Calculated properties

crystal & symmetry & system & functional & remark & result \\
\hline
Sn$_2$Ir$_2$Ce & P4/nmm, No. 129 & - & PBEsol+SOC & - & net magnetic moment μ 0.12 μ_B/atom \\
RuPSe & P21/c & Te substituting for P, 25% Te & TASK & - & calculated E$_{gap}$ (HOMO-LUMO) 0.000 eV \\
AsSeCl & C2/m, No. 12 & atomically thin sheet, 1 ML & PBEsol+D3 & - & electron affinity (EA) 4.48 eV \\
Sn$_2$Se$_3$(10$\bar{1}$1) slab & R$\bar{3}$c, No. 167 & 8.7-Å-thick slab & vdW-DF2 & - & DOS near E$_F$ (about ±0.2 eV) 0.600 states/eV per atom \\
AgCuNa$_4$Cs$_2$O$_4$ & Cmmm, No. 65 & - & rSCAN & doubtful: it includes the strain energy of another functional's geometry & ΔE$_f$ -1.15 eV atom⁻¹ \\
HfScGe$_4$ & Amm2, No. 38 & - & r2SCAN-L & - & calculated E$_g$ 0.00 eV \\
In$_2$Sc$_2$YN$_5$(110) slab & I4/mmm, No. 139 & 9.3-Å-thick slab & GGA-PBEsol & - & E$_{vac}$ − E$_{VBM}$ 3.80 eV \\
ordered AlAs$_{0.25}$Sb$_{0.75}$(11$\bar{2}$0) slab & P3m1, No. 156 & 6.4-Å-thick slab & HSE & - & surface energy per unit area 0.59 J m-2 \\